{"formula": "Sr3InO", "sg": "Pm-3m", "case": "+1% biaxial strain in the (001) plane", "xc": "AM05", "density of states N(E) averaged over approximately E_F ± 0.2 eV [states/eV per atom]": 0.937, "E_strained − E_unstrained [meV per atom]": 0.386, "mean in-plane stress (negative in compression) [GPa]": 0.303}
{"formula": "MgIr2Ga", "sg": "#123", "case": "ε_biax = -1.5% in the (100) plane", "xc": "DFT-r2SCAN", "density of states N(E) averaged over approximately E_F ± 0.2 eV [states/eV per atom]": 0.244, "Fermi-surface average of v_F [10⁵ m/s]": 9.751, "E_strained − E_unstrained [meV per atom]": 8.164, "mean in-plane stress (negative in compression) [GPa]": -6.396}
{"formula": "CaScNi2Ga2", "sg": "P-3m1", "xc": "DFT-PBEsol", "density of states N(E) averaged over approximately E_F ± 0.2 eV [states/eV per atom]": 0.735, "G_VRH [GPa]": 30.67, "Hill-averaged Young's modulus [GPa]": 81.33, "elastic stiffness coefficient c11 [GPa]": 145.3, "elastic stiffness coefficient c12 [GPa]": 82.59, "elastic stiffness coefficient c13 [GPa]": 46.70}
{"formula": "LaPdZn2", "sg": "#160", "xc": "DFT-HSE06", "density of states N(E) averaged over approximately E_F ± 0.2 eV [states/eV per atom]": 0.581, "Fermi-surface average of v_F [10⁵ m/s]": 4.842}
{"formula": "Mg5PdSn", "sg": "#123", "xc": "BLYP", "density of states N(E) averaged over approximately E_F ± 0.2 eV [states/eV per atom]": 0.284}
{"formula": "Fe2Pd2Al", "sg": "R-3m", "case": "on the lattice of Fe2Co2Al", "xc": "r²SCAN+rVV10", "density of states N(E) averaged over approximately E_F ± 0.2 eV [states/eV per atom]": 0.589, "spin polarisation in the vicinity of the Fermi level [%]": -48.72, "highest spin moment of any atom [μB]": 2.735}
{"formula": "VRu2Zn", "sg": "#123", "case": "under 8 GPa", "xc": "PBEsol+SOC", "density of states N(E) averaged over approximately E_F ± 0.2 eV [states/eV per atom]": 0.666, "Fermi-surface average of v_F [10⁵ m/s]": 3.470}
{"formula": "YbNi4Au", "sg": "#216", "xc": "DFT-r2SCAN", "remark": "4f moments left out", "density of states N(E) averaged over approximately E_F ± 0.2 eV [states/eV per atom]": 0.931, "spin polarisation in the vicinity of the Fermi level [%]": -64.51, "highest spin moment of any atom [μB]": 0.546}
{"formula": "FeCo4Mn", "sg": "#156", "xc": "DFT-HSE06", "density of states N(E) averaged over approximately E_F ± 0.2 eV [states/eV per atom]": 0.369, "spin polarisation in the vicinity of the Fermi level [%]": -37.28, "highest spin moment of any atom [μB]": 3.931}
{"formula": "B2 ruthenium monosilicide", "case": "uniaxial strain ε = -2.4% along [111]", "xc": "TASK", "density of states N(E) averaged over approximately E_F ± 0.2 eV [states/eV per atom]": 0.073}
{"formula": "BaPd2Al3", "sg": "#191", "case": "same cell size and shape as BaCu2Al3", "xc": "DFT-r2SCAN", "density of states N(E) averaged over approximately E_F ± 0.2 eV [states/eV per atom]": 0.637, "orientationally averaged unscreened plasma frequency [eV]": 5.429, "free-carrier plasma energy in the ab plane [eV]": 5.037, "free-carrier plasma energy in the c direction [eV]": 6.139, "directionally averaged resistivity–mean free path product [10⁻¹⁶ Ω m²]": 10.91, "basal-plane ρλ [10⁻¹⁶ Ω m²]": 11.58}
{"formula": "InGaAsSb", "sg": "#160", "xc": "DFT-r2SCAN", "density of states N(E) averaged over approximately E_F ± 0.2 eV [states/eV per atom]": 0.040}
{"formula": "CaGe2Al2", "sg": "#129", "xc": "DFT-PBEsol", "density of states N(E) averaged over approximately E_F ± 0.2 eV [states/eV per atom]": 0.339}
{"formula": "BaCdIn3", "sg": "#119", "case": "+2% strain along the [100] axis, no transverse cell relaxation", "xc": "HISS", "density of states N(E) averaged over approximately E_F ± 0.2 eV [states/eV per atom]": 0.269, "E_strained − E_unstrained [meV per atom]": 2.702, "uniaxial stress (tension positive) [GPa]": 1.435}
{"formula": "TiCo2Al2", "sg": "I4/mmm", "case": "at 6 GPa", "xc": "DFT-r2SCAN", "density of states N(E) averaged over approximately E_F ± 0.2 eV [states/eV per atom]": 0.740, "spin polarisation in the vicinity of the Fermi level [%]": -35.46, "highest spin moment of any atom [μB]": 1.690}
{"formula": "PdAuIn2", "sg": "#164", "case": "ε_biax = -1.5% in the (0001) plane", "xc": "DFT (LDA)", "density of states N(E) averaged over approximately E_F ± 0.2 eV [states/eV per atom]": 0.459, "Fermi-surface average of v_F [10⁵ m/s]": 8.496, "E_strained − E_unstrained [meV per atom]": 4.867, "mean in-plane stress (negative in compression) [GPa]": -2.187}
{"formula": "TiCu2", "sg": "Fd-3m", "xc": "DFT (LDA)", "density of states N(E) averaged over approximately E_F ± 0.2 eV [states/eV per atom]": 1.420, "spin polarisation in the vicinity of the Fermi level [%]": 41.23}
{"formula": "Pt2CuAl", "sg": "I4/mmm", "xc": "GAM", "density of states N(E) averaged over approximately E_F ± 0.2 eV [states/eV per atom]": 0.223, "Fermi-surface average of v_F [10⁵ m/s]": 10.24}
{"formula": "CaAuCuGe2", "sg": "#119", "xc": "HISS+SOC", "density of states N(E) averaged over approximately E_F ± 0.2 eV [states/eV per atom]": 0.260}
{"formula": "Nb2BAs", "sg": "#194", "xc": "WC", "density of states N(E) averaged over approximately E_F ± 0.2 eV [states/eV per atom]": 0.301}
{"formula": "LaYAuPd", "sg": "#216", "xc": "DFT-r2SCAN", "density of states N(E) averaged over approximately E_F ± 0.2 eV [states/eV per atom]": 0.712, "Fermi-surface average of v_F [10⁵ m/s]": 4.968, "orientationally averaged unscreened plasma frequency [eV]": 5.178, "directionally averaged resistivity–mean free path product [10⁻¹⁶ Ω m²]": 10.47}
{"formula": "MgHf2Ti", "sg": "P4/mmm", "xc": "HISS+SOC", "density of states N(E) averaged over approximately E_F ± 0.2 eV [states/eV per atom]": 0.509, "Fermi-surface average of v_F [10⁵ m/s]": 2.117}
{"formula": "Ge4Si3C", "sg": "Pm", "case": "-1.2% biaxial strain in the (100) plane", "xc": "DFT-PBEsol", "density of states N(E) averaged over approximately E_F ± 0.2 eV [states/eV per atom]": 0.163, "E_strained − E_unstrained [meV per atom]": 3.111, "mean in-plane stress (negative in compression) [GPa]": -2.270}
{"formula": "VPdGeSi", "sg": "#31", "xc": "optB86b-vdW", "density of states N(E) averaged over approximately E_F ± 0.2 eV [states/eV per atom]": 0.792}